Simulation summary

| Formula | Case | Functional | Remark | Stable charge with the Fermi level at the VBM of amorphous ZrO2 [e] | Stable charge with the Fermi level at the CBM of amorphous ZrO2 [e] |
|---|---|---|---|---|---|
| interstitial O near the interface of amorphous ZrO2 on amorphous Al2O3 | 4.4 Å into the amorphous ZrO2 from interface 2, bonded to 2 O + 1 Zr at charge +2, bonded to 3 Zr at charge -2 | HSE06 | one site in one model; shallow levels aren't counted; includes a wider rearrangement of the stack; the defect moves or rebonds away from this site; its depth differs with its charge | 2 | -2 |